First-principles data

Ti2CN (R-3m), spin-orbit: if heavy; anisotropic Eliashberg theory in r2SCAN; T_c (anisotropic Eliashberg, r2SCAN, any SOC correction included): 2.4 K
Ni2In3 (P-3m1); anisotropic Eliashberg theory in r2SCAN; T_c (anisotropic Eliashberg, r2SCAN, any SOC correction included): 0.0 K